* cubic BaZrO3 (Pm-3m): the Bethe-Salpeter equation (on r2SCAN's bands) lowest singlet exciton binding energy from the Bethe–Salpeter equation 0.346 eV, E(first bright exciton) − E(S1) 19 meV, energy spacing from the lowest singlet exciton (S1) to the first nondark one 19 meV, total oscillator strength of the lowest bright exciton 2.23 per nm³, f_osc (first bright exciton, optimal polarization) 2.2 per nm³, ΔEST 23.9 meV
* Be2B3C2N7 (P1): the Bethe-Salpeter equation (on r2SCAN's bands) lowest singlet exciton binding energy from the Bethe–Salpeter equation 0.572 eV, E(first bright exciton) − E(S1) 0.000 meV, energy spacing from the lowest singlet exciton (S1) to the first nondark one 0.000 meV, total oscillator strength of the lowest bright exciton 3.91 per nm³, f_osc (first bright exciton, optimal polarization) 11.7 per nm³, ΔEST 218.1 meV
* InPCl8 (I-4), gap: G0W0: the Bethe-Salpeter equation (on r2SCAN's bands) lowest singlet exciton binding energy from the Bethe–Salpeter equation 1.162 eV, E(first bright exciton) − E(S1) 247 meV, energy spacing from the lowest singlet exciton (S1) to the first nondark one 0.000 meV, total oscillator strength of the lowest bright exciton 0.11 per nm³, f_osc (first bright exciton, optimal polarization) 0.2 per nm³, ΔEST 381.3 meV
* Te4O9 (P-3): the Bethe-Salpeter equation (on r2SCAN's bands) lowest singlet exciton binding energy from the Bethe–Salpeter equation 0.686 eV, energy spacing from the lowest singlet exciton (S1) to the first nondark one 1 meV, ΔEST 268.9 meV
* BaNbVO6 (barium niobium vanadium oxide) (Pmc21): the Bethe-Salpeter equation (on r2SCAN's bands) lowest singlet exciton binding energy from the Bethe–Salpeter equation 0.971 eV, E(first bright exciton) − E(S1) 11 meV, energy spacing from the lowest singlet exciton (S1) to the first nondark one 11 meV, total oscillator strength of the lowest bright exciton 1.87 per nm³, f_osc (first bright exciton, optimal polarization) 5.6 per nm³, ΔEST 261.6 meV
* Na9RhSi6O18 (R3c): the Bethe-Salpeter equation (on r2SCAN's bands) lowest singlet exciton binding energy from the Bethe–Salpeter equation 3.453 eV, energy spacing from the lowest singlet exciton (S1) to the first nondark one 2801 meV, ΔEST 547.1 meV
* SrCaBr2F2 (P4mm): the Bethe-Salpeter equation (on r2SCAN's bands) lowest singlet exciton binding energy from the Bethe–Salpeter equation 0.671 eV, E(first bright exciton) − E(S1) 81 meV, energy spacing from the lowest singlet exciton (S1) to the first nondark one 28 meV, total oscillator strength of the lowest bright exciton 5.20 per nm³, f_osc (first bright exciton, optimal polarization) 7.8 per nm³, ΔEST 115.5 meV
* Ba5PdHf4O14 (P4/m): the Bethe-Salpeter equation (on r2SCAN's bands) lowest singlet exciton binding energy from the Bethe–Salpeter equation 2.025 eV, ΔEST 446.6 meV
* K4PtHf4O12 (P-3m1): the Bethe-Salpeter equation (on r2SCAN's bands) lowest singlet exciton binding energy from the Bethe–Salpeter equation 1.691 eV, energy spacing from the lowest singlet exciton (S1) to the first nondark one 1163 meV, ΔEST 392.4 meV
* Li6NiSc2O7 (lithium nickel scandium oxide) (P-1): the Bethe-Salpeter equation (on r2SCAN's bands) lowest singlet exciton binding energy from the Bethe–Salpeter equation 2.334 eV, ΔEST 961.2 meV, f_osc (first bright exciton, optimal polarization) 0.6 per nm³, total oscillator strength of the lowest bright exciton 0.19 per nm³, energy spacing from the lowest singlet exciton (S1) to the first nondark one 1726 meV, E(first bright exciton) − E(S1) 2225 meV
* SmHgW2O8 (P-1): the Bethe-Salpeter equation (on r2SCAN's bands) lowest singlet exciton binding energy from the Bethe–Salpeter equation 0.775 eV, E(first bright exciton) − E(S1) 0.000 meV, energy spacing from the lowest singlet exciton (S1) to the first nondark one 0.000 meV, total oscillator strength of the lowest bright exciton 1.42 per nm³, f_osc (first bright exciton, optimal polarization) 4.3 per nm³, ΔEST 632.5 meV
* B2P2H7F3 (P1): the Bethe-Salpeter equation (on r2SCAN's bands) lowest singlet exciton binding energy from the Bethe–Salpeter equation 1.694 eV, E(first bright exciton) − E(S1) 0.000 meV, energy spacing from the lowest singlet exciton (S1) to the first nondark one 0.000 meV, total oscillator strength of the lowest bright exciton 0.15 per nm³, f_osc (first bright exciton, optimal polarization) 0.4 per nm³, ΔEST 655.9 meV